DD-PBE0 on HSE06 geometries predicts that Ca on Hf's site in monoclinic HfO2 in P21/c (charge -1, spin 1/2, about C1 symmetry, nucleus: O with 3 Hf at 2.04 to 2.19 Å, 2.74 Å from the atom with the most spin) (remark: this charge is never the stable one) has a ¹⁷O A_iso of -8.94 MHz, an anisotropic ¹⁷O hyperfine coupling constant b (A∥ = a + 2b) of -8.16 MHz and a spin density integrated over the atom's Voronoi cell of 0.046 electrons.
DD-PBE0 on HSE06 geometries gives a defect pair of Ge incorporated on the Y sublattice and Ge incorporated on the Y sublattice in cubic Y₂O₃ in Ia3̄, No. 206 (charge -1, spin 1/2, on the Y site with 6 O at a mean 2.28 Å and the Y site with 6 O at a mean 2.28 Å, about C1 symmetry, nucleus: O with 1 Ge at 1.84 Å and 3 Y at 2.35 to 2.44 Å, 1.84 Å from the atom with the most spin) (remark: this charge is never the stable one) a ¹⁷O A_iso of -56.8 MHz, an anisotropic ¹⁷O hyperfine coupling constant b (A∥ = a + 2b) of -14.0 MHz, an oxygen-17 quadrupole coupling constant (QCC) of -4.45 MHz and a spin density integrated over the atom's Voronoi cell of 0.084 electrons.
DD-PBE0 on HSE06 geometries gives Co incorporated on the Hf sublattice in ZrHfO₄ in Pc, No. 7 (polar orthorhombic phase, Hf and Zr in alternate (001) planes, charge 0, spin 5/2, about C1 symmetry, nucleus: O with 1 Co at 1.96 Å and 2 Zr at 2.05 to 2.17 Å, 1.96 Å from the atom with the most spin) (remark: a lower, rearranged state exists) a ¹⁷O A_iso of -13.4 MHz, an anisotropic ¹⁷O hyperfine coupling constant b (A∥ = a + 2b) of -4.20 MHz, an oxygen-17 quadrupole coupling constant (QCC) of -2.92 MHz and a spin density integrated over the atom's Voronoi cell of 0.201 electrons.
HSE06 gives a defect pair of La incorporated on the Hf sublattice and La incorporated on the Hf sublattice in hafnon (HfSiO₄) (charge -1, spin 1/2, about C2h symmetry, nucleus: O with 1 Si at 1.61 Å, 1 Hf at 2.16 Å and 1 La at 2.27 Å, 4.18 Å from the atom with the most spin, mean of 2 alike) a ¹⁷O A_iso of -7.78 MHz, an anisotropic ¹⁷O hyperfine coupling constant b (A∥ = a + 2b) of -8.51 MHz, a spin density integrated over the atom's Voronoi cell of 0.048 electrons, a s contribution to the site's PAW-sphere spin magnetisation of 0.001 electrons and a p-projected spin magnetization within the atom's PAW sphere of 0.044 electrons.
DD-PBE0 on HSE06 geometries predicts that an oxygen–germanium divacancy in α-quartz GeO₂ (charge +1, spin 1/2, about C1 symmetry, nucleus: O with 1 Ge at 1.77 Å, with the most spin) has a ¹⁷O A_iso of -42.5 MHz, an anisotropic ¹⁷O hyperfine coupling constant b (A∥ = a + 2b) of -139 MHz, an oxygen-17 quadrupole coupling constant (QCC) of -14.8 MHz and a spin density integrated over the atom's Voronoi cell of 0.969 electrons.
DD-PBE0 on HSE06 geometries predicts that a defect pair of Si incorporated on the Al sublattice and Hf incorporated on the Al sublattice in θ-Al₂O₃ in C2/m, No. 12 (charge +1, spin 1/2, on the Al site with 4 O at a mean 1.77 Å and the Al site with 6 O at a mean 1.93 Å, about Cs symmetry, nucleus: O with 1 Si at 1.63 Å and 2 Al at 1.97 Å, 3.4 Å from the atom with the most spin) (remark: this charge is never the stable one) has a ¹⁷O A_iso of -25.5 MHz, an anisotropic ¹⁷O hyperfine coupling constant b (A∥ = a + 2b) of -2.18 MHz, an oxygen-17 quadrupole coupling constant (QCC) of -3.94 MHz and a spin density integrated over the atom's Voronoi cell of 0.035 electrons.
DD-PBE0 on HSE06 geometries gives a defect pair of Ti incorporated on the Ga sublattice and Al incorporated on the Ga sublattice in β-Ga₂O₃ in C2/m, No. 12 (charge 0, spin 1/2, on the Ga site with 6 O at a mean 2.00 Å and the Ga site with 6 O at a mean 2.00 Å, about C1 symmetry, nucleus: O with 2 Ga at 1.82 to 1.93 Å and 1 Ti at 2.01 Å, 2.01 Å from the atom with the most spin) a ¹⁷O A_iso of 5.10 MHz, an anisotropic ¹⁷O hyperfine coupling constant b (A∥ = a + 2b) of -2.17 MHz and a spin density integrated over the atom's Voronoi cell of 0.019 electrons.
r2SCAN on HSE06 geometries gives Se incorporated on the O sublattice in m-ZrO₂ (charge +1, spin 1/2, on the O site with 3 Zr at a mean 2.09 Å, about C1 symmetry, nucleus: O with 3 Zr at 2.09 to 2.18 Å, 3.04 Å from the atom with the most spin) (remark: this charge is never the stable one; in a test radical the isotropic part was over 25% off the all-electron value) a ¹⁷O A_iso of -8.17 MHz and an anisotropic ¹⁷O hyperfine coupling constant b (A∥ = a + 2b) of -4.07 MHz.
r2SCAN on HSE06 geometries predicts that Nb on Mg's site in MgO in Fm-3m (charge +1, spin 1, about D4h symmetry, nucleus: O with 5 Mg at 2.06 to 2.13 Å and 1 Nb at 2.18 Å, 2.18 Å from the atom with the most spin, mean of 2 alike) (remark: in a test radical the isotropic part was over 25% off the all-electron value) has a ¹⁷O A_iso of -5.55 MHz and an anisotropic ¹⁷O hyperfine coupling constant b (A∥ = a + 2b) of 2.98 MHz.
PBEsol on HSE06 geometries gives a defect pair of Zr incorporated on the Si sublattice and Zr incorporated on the Si sublattice in low quartz (SiO₂) (charge +1, spin 1/2, about C1 symmetry, nucleus: O with 1 Si at 1.62 Å and 1 Zr at 1.93 Å, 2.47 Å from the atom with the most spin) a ¹⁷O A_iso of -16.3 MHz, an anisotropic ¹⁷O hyperfine coupling constant b (A∥ = a + 2b) of -19.6 MHz, an oxygen-17 quadrupole coupling constant (QCC) of -2.12 MHz and a spin density integrated over the atom's Voronoi cell of 0.121 electrons.
HSE06 predicts that a defect pair of Ga incorporated on the Zn sublattice and Cu incorporated on the Zn sublattice in zincite (ZnO) (charge +1, spin 1/2, about C1 symmetry, nucleus: O with 1 Cu at 1.92 Å and 3 Zn at 1.96 to 2.00 Å, 1.92 Å from the atom with the most spin) has a ¹⁷O A_iso of -12.6 MHz, an anisotropic ¹⁷O hyperfine coupling constant b (A∥ = a + 2b) of -9.28 MHz, an oxygen-17 quadrupole coupling constant (QCC) of -0.82 MHz, an electric field gradient asymmetry parameter of 0.32, a spin density integrated over the atom's Voronoi cell of 0.049 electrons and a s contribution to the site's PAW-sphere spin magnetisation of 0.002 electrons.
r2SCAN on HSE06 geometries predicts that Re incorporated on the Sn sublattice in cassiterite (SnO₂) (charge +2, spin 1/2, about D2h symmetry, nucleus: O with 1 Re at 1.90 Å and 2 Sn at 2.21 Å, 1.9 Å from the atom with the most spin, mean of 2 alike) (remark: in a test radical the isotropic part was over 25% off the all-electron value) has a ¹⁷O A_iso of 1.03 MHz and an anisotropic ¹⁷O hyperfine coupling constant b (A∥ = a + 2b) of 1.92 MHz.